crystal  system  functional  remark  infrared intensity per cell for polarization perpendicular to the surface [km/mol]
hydroxylated α-cristobalite SiO2(101) (single silanols, 4.9 OH/nm²)  band of the symmetric C-H stretch of CH3 bonded to Si (3 modes per cell) at the reacting site before the step O-SiMe3* + ZrCl4 → O-ZrCl3* + SiMe3Cl (earlier: SiMe3(NMe2) binds at O-H and loses NMe2 as HNMe2), 1.6 nm² surface cell  DFT-PBEsol  not checked against measurements  1.6